Computed values

compound & space group & system & theory & frequency at 50% cumulative lattice thermal conductivity for 100 nm grains [cm^-1] & frequency at 90% cumulative lattice thermal conductivity for 100 nm grains [cm^-1] \\
\hline
strontium silver oxide (SrAg$_6$O$_4$) & #52 & calculated at 300 K & r²SCAN & 29 & 135 \\